Computed values

Zn4SSe2Te in Cmmm was studied in DFT-r2SCAN, where its average volume per atom equals 19.3 Å^3/atom.